Cd₂SeS in P-4m2, -1% strain applied along the [100] axis / Stillinger-Weber (force field) / strain-induced change in total energy 0.764 meV atom⁻¹ / stress along the uniaxial loading direction (positive for tension) -0.928 GPa
SiGe₇ in Pmm2, +2.25% shear deformation between [100] and [010] / DFT (PBE) / strain-induced change in total energy 1.145 meV atom⁻¹ / stress in shear 0.773 GPa
Ta₂WMoAl₁₂ in Pmmm / DFT (PBEsol) / formation energy from the elements -0.3 eV per atom
Au₂In in P6₃/mmc / DFT (r2SCAN) / ρ 14.73 g/cm^3 / average nearest-neighbour interatomic distance 2.806 angstrom / unit cell dimension a 4.803 angstrom / unit-cell edge length c 5.742 angstrom / first-shell ⟨d⟩ at the Au site 3.040 angstrom
Cs₂AgSbBr₆ double perovskite in Fm-3m / GLLB-SC / calculated Eg 1.6 eV [measured: band gap 1.64 eV (double perovskite, indirect)]
NaLaRu₂O₆ in Amm2, +1% isotropic strain within the (001) plane / DFT (PBE) / distance from oxygen to the furthest atom in its first coordination sphere 2.079 angstrom / strain component in the direction normal to (001) -0.983 %
SrMnGaF₇ in C2 / DFT (r2SCAN) / maximum site-projected spin moment 4.620 μ_B
GeSb₂Se₂Te₂, 2D form, in-plane εxx = εyy = +1.2% / DFT (PBEsol) / strain-induced change in total energy 1.833 meV atom⁻¹ / average in-plane stress (tensile positive) 1.359 N/m
BaSbCl in Cc / DFT (PBE) (remark: doubtful) / unit cell dimension a 9.804 angstrom / lattice constant b 5.297 angstrom / unit-cell edge length c 10.03 angstrom / average nearest-neighbour interatomic distance 2.990 angstrom / distance from barium to the closest atom in its first coordination shell 3.332 angstrom / distance from barium to the furthest atom in its first coordination sphere 3.783 angstrom
Fe₂PtCo in Pmmm / DFT (PBEsol) / V/N 12 A^3/atom
LiAlS₂ in R-3m / DFT-LDA / lowest Γ-point phonon frequency excluding acoustic modes (imaginary reported as negative) 198.1 1/cm
Sr₃Cr₂Ge₄O₁₄ in P1 / PBE+U / maximum site-projected spin moment 2.860 μ_B
Al₄SbAs₃ in P-43m, +1.5% isotropic strain within the (001) plane / DFT (PBEsol) / ρ 3.805 g/cm^3 / average nearest-neighbour interatomic distance 2.511 angstrom / distance from arsenic to the closest atom in its first coordination shell 2.495 angstrom / distance from arsenic to the furthest atom in its first coordination sphere 2.497 angstrom / strain component in the direction normal to (001) -1.541 %
Mo₂SSe₃ in P-3m1, ordering with P-3m1 symmetry, 5% of pairs unlike / MS2 (remark: doubtful: it includes the strain energy of another functional's geometry) / formation energy from the elements -0.7 eV per atom
hcp Au / PET-OMat-S (machine-learned potential) / lowest Γ-point phonon frequency excluding acoustic modes (imaginary reported as negative) 36.65 1/cm
BiSbI₆, 2D form / WC / electron affinity (EA) 3.9 eV
TaVSe5 in I4mm, at 1.5 GPa / DFT (PBE) / V/N 36 A^3/atom
GaAlP₂ in P-4m2, -2.4% isotropic strain within the (100) plane / DFT (PBEsol) (remark: doubtful) / ε∞ (isotropic average) 9.425 / zero-frequency electronic refractive index (directional average) 3.070
WSTe, 2D form, in-plane εxx = εyy = -1% / Stillinger-Weber (force field) / lowest Γ-point phonon frequency excluding acoustic modes (imaginary reported as negative) 141.7 1/cm
Hf₂SSe₂Te in P3m1 / DFT-LDA / density of electronic states g(E) within roughly 0.2 eV on either side of the Fermi level 0.195 states/eV per atom
BaPbSn₂O₆ in I-42m, +3% isotropic strain within the (001) plane / SevenNet-0 (machine-learned potential) / V/N 15 A^3/atom
PbRuO3 in Pm-3m / LDA (VWN) / total density of states (TDOS) at EF 0.704 states/eV per atom / spin polarisation in the vicinity of the Fermi level 2.15 % / maximum site-projected spin moment 0.685 μ_B
CsAuC₂N₂ in R-3 / DFT-LDA / calculated Eg 3.3 eV
NbW₃ in Cmmm / WC / V/N 16 A^3/atom
ZrGeN₂ in P4/mmm / DFT (PBEsol) / V/N 12 A^3/atom
Sc₄Al₃N₇ in R-3m, -4.5% isotropic strain within the (0001) plane / DFT (r2SCAN) / CBM effective mass 0.36 mₑ
AgAl₃ in C2/m / DFT-LDA (remark: doubtful: the k-mesh, or the interpolation on it, may be too coarse) / density of electronic states g(E) within roughly 0.2 eV on either side of the Fermi level 0.320 states/eV per atom
Y3Sc2In3N8 in Cm, +3% biaxial strain in the (010) plane / PET-OMAD-S (machine-learned potential) / V/N 13 A^3/atom
NbReS₄, 2D form, in-plane εxx = εyy = +2.4% / DFT (PBEsol) / harmonic average of the effective mass of holes over crystal directions 1.655 mₑ / strain-induced change in total energy 16.05 meV atom⁻¹ / average in-plane stress (tensile positive) 3.673 N/m
HfSiC₂ in P6₃mc / DFT (r2SCAN) / calculated Eg 1.4 eV
Fe3CoPtNi in P4mm, +1% biaxial strain in the (001) plane / DFT (PBEsol) / unit cell dimension a 2.667 angstrom / unit-cell edge length c 9.985 angstrom / ρ 11.23 g/cm^3 / average nearest-neighbour interatomic distance 2.473 angstrom / distance from nickel to the closest atom in its first coordination shell 2.461 angstrom / distance from nickel to the furthest atom in its first coordination sphere 2.667 angstrom
1T-PtSe2 in P-3m1 / PBE+D3(BJ) (remark: without LO-TO splitting) / highest optical phonon frequency at Γ 216 1/cm